MACE-MPA-0 (machine-learned potential) run on Ag4Al3 intermetallic (space group Cm), (0 1 0) surface, 7.4-Å-thick slab finished: surface energy = 0.8 J/m²
DFT (PBEsol) run on CeS2 (space group P4/nmm), (100) surface, 12.0 Å film finished: surface energy = 0.5 J/m²
PET-OMat-S+D3(BJ) (machine-learned potential) run on (11-20)-oriented ordered In0.5Al0.5Sb surface (space group R3m), 11.2-Å-thick slab finished: surface energy = 0.6 J/m²
DFT (LDA) run on Ba2PtAl intermetallic (space group R3m), (11-20) surface, 4.4-Å-thick slab (remark: doubtful: it includes the strain energy of another functional's geometry) finished: surface energy = 0.5 J/m²